DFT results

Within r2SCAN, polar o-HfO$_2$ with 3.12% of the cations replaced by Ca and 1.56% of the O sites left vacant as compensation ((111) film at -3% biaxial strain, one quasi-random Hf31CaO63 cell) (remark: not checked against measurements) is found to have a lattice constant a of 5.182 Å, a lattice constant b of 4.986 Å and a lattice constant c of 5.035 Å.
Within harmonic transition-state theory on optB88-vdW//rev-vdW-DF2, the surface reaction NH$_2$_ads → NH_ads + H_ads on HfN(100), Hf/N termination (remark: the same calculation in rev-vdW-DF2 missed its lab check on barriers; the program warned about an electronic state) is found to have a log10 of the forward rate constant in s⁻¹ (200 °C) of -3.8, a log10 of the forward rate constant in s⁻¹ (300 °C) of -0.8, a log10 of the forward rate constant in s⁻¹ (400 °C) of 1.4 and a log10 of the backward rate constant in s⁻¹ (300 °C, per site at unit coverages) of 1.1.
the gas-phase dissociative electron attachment e⁻ + OsS3 → OsS2 + S⁻ was studied in B2GP-PLYP-D3(BJ)//ωB97X-D3(BJ) (remark: not checked against measurements), where its thermochemical threshold energy at 0 K equals 3.29 eV.
Within r2SCAN on r2SCAN+rVV10 geometries, La substituting for Hf paired with an O vacancy at the 180° domain wall on (100) in polar orthorhombic (Pca2₁) HfO$_2$ (with the tetragonal pattern kept and the polar layers in register, charge +1, defect at (0, 0, 0) and (0.25, -0.25, -0.25) of the non-polar parent's cell, 3-fold O site, one defect per 51 Å² of wall, wall moving with oxygen staying in its cation tetrahedron) (remark: not checked against measurements; depends on the cell's width) is found to have a barrier for the same area of wall without the defect of 0.321 eV.